crystal  case  functional  remark  minimum Zr-Ru distance from the solute [Å]  minimum Zr-Cu distance from the solute [Å]  Bader charge on the Zr solute atom [e]  Zr solute Voronoi volume [Å^3]
Zr impurity at the coincidence interface of (111)-oriented Cu and (0001)-oriented Ru  energetically preferred site, coverage of one solute per 0.72 nm², surface cells matched 13:12, misorientation 16.1°, Ru in-plane strains -2.7% and -2.7%  r2SCAN  an idealized interface, with no sites tried inside the Ru  2.40  2.65  1.53  14.2